Relaxed structures from a DFT study of the gas-phase protolysis Mo((CH3)3CN)2(N(CH3)2)2 + N2H4 → Mo((CH3)3CN)2(N(CH3)2)(NH2NH) + HN(CH3)2

They can include metastable forms and fragments. Learned potentials proposed many of the starting structures.

A free molecule (10 C, 27 H, 1 Mo and 5 N atoms, singlet), relaxed in ωB97X-D3(BJ):
43
pbc="F F F"
Mo 0.105 1.043 0.3
C 1.184 -2.278 1.517
H 1.102 -1.793 2.503
H 0.169 -2.414 1.118
H 1.647 -3.269 1.65
C 2.018 -1.409 0.565
C 2.085 -2.05 -0.828
H 2.569 -3.039 -0.782
H 1.072 -2.172 -1.241
H 2.66 -1.412 -1.516
C 3.433 -1.213 1.129
H 3.387 -0.743 2.123
H 3.956 -2.179 1.224
H 4.022 -0.561 0.465
N 1.393 -0.111 0.444
C -2.964 -1.197 1.272
H -2.118 -1.755 1.702
H -3.814 -1.886 1.146
H -3.254 -0.411 1.986
C -2.564 -0.574 -0.073
C -2.122 -1.663 -1.06
H -1.286 -2.243 -0.642
H -1.787 -1.208 -2.005
H -2.953 -2.353 -1.277
C -3.735 0.228 -0.66
H -3.441 0.688 -1.616
H -4.607 -0.422 -0.837
H -4.032 1.032 0.031
N -1.461 0.331 0.149
C 1.681 2.087 -2.095
H 2.095 3.098 -2.274
H 1.452 1.643 -3.084
H 2.455 1.477 -1.612
N 0.499 2.153 -1.258
C -0.562 2.953 -1.844
H -0.893 2.54 -2.818
H -1.436 2.989 -1.176
H -0.225 3.993 -2.013
N 0.064 2.126 1.927
H -0.686 2.197 2.597
N 1.278 2.62 2.477
H 1.67 3.302 1.837
H 1.945 1.856 2.549

The products' complex (12 C, 34 H, 1 Mo and 6 N atoms, singlet), relaxed in ωB97X-D3(BJ):
53
pbc="F F F"
Mo -0.367 0.161 -0.437
C 2.712 1.791 0.727
H 2.605 2.582 -0.032
H 3.562 2.045 1.381
H 2.932 0.844 0.211
C 1.415 1.656 1.537
C 1.075 2.987 2.223
H 0.127 2.9 2.776
H 1.867 3.278 2.933
H 0.965 3.787 1.474
C 1.548 0.54 2.58
H 0.609 0.432 3.146
H 2.363 0.757 3.289
H 1.755 -0.416 2.081
N 0.335 1.341 0.622
C 0.973 -3.27 1.077
H -0.099 -3.509 1.139
H 1.234 -2.646 1.945
H 1.547 -4.209 1.134
C 1.281 -2.529 -0.233
C 0.865 -3.391 -1.437
H 1.059 -2.854 -2.379
H -0.211 -3.616 -1.388
H 1.424 -4.34 -1.454
C 2.778 -2.194 -0.315
H 3.385 -3.113 -0.338
H 3.089 -1.594 0.554
H 2.992 -1.613 -1.226
N 0.522 -1.307 -0.262
C -2.615 -1.668 -0.228
H -2.412 -1.708 -1.312
H -2.132 -2.559 0.227
H -3.711 -1.776 -0.098
N -2.137 -0.426 0.34
C -2.342 -0.381 1.773
H -2.024 0.593 2.174
H -1.774 -1.17 2.313
H -3.413 -0.522 2.022
C -2.403 2.669 -0.366
H -3.033 3.451 -0.828
H -3.024 2.064 0.311
H -1.601 3.135 0.221
N -1.814 1.785 -1.371
C -2.832 1.209 -2.251
H -3.421 1.99 -2.766
H -2.341 0.573 -3.001
H -3.512 0.591 -1.647
N 0.28 0.379 -2.37
H -1.137 2.281 -1.954
H 1.041 -0.231 -2.636
N 0.401 1.644 -3.019
H 1.314 2.054 -2.84
H 0.305 1.525 -4.023
